DFT results

Q: What does a mean-field microkinetic model on r²SCAN+rVV10//rev-vdW-DF2 (worse than guessing on published processes) give for Mo thermal ALD process Mo(C$_{6}$H$_{6}$)$_{2}$/NH$_{3}$/H$_{2}$ on Mo(110) (doses: 10 Pa for 2 s then 100 Pa for 10 s then 100 Pa for 10 s, with 5 s purges) (remark: this model missed its lab check; the model has no sink for the precursor's carbon, so any that stays limits growth; self-limited growth, with solid MoC favoured; may be a numerical spike; growth that counts as self-limited may still rise with the dose)?
A: The net number of Mo atoms deposited per unit area per cycle at 400 °C is 1.2 atoms/nm².